DFT results

At the hybrid DFT (HSE06) level, NiScMg (101) (space group P4/mmm) (9.1 Å film) shows a work function of 3.6 eV.

At the DFT (r2SCAN) level, Ni3TlO6 (010) (space group C2/m) (8.4 Å film) shows an ionization energy of 5.8 eV.

At the DFT (PBEsol) level, As substituting for P in Ba5SbP2 (space group Fmmm) (1 in 8) shows a substitution energy of -0.1 eV.

At the HSE06+D3 level, an atomically thin sheet of Bi2Se2Te (space group R3m) (1 layer) (remark: doubtful) shows an ionization energy of 5.8 eV.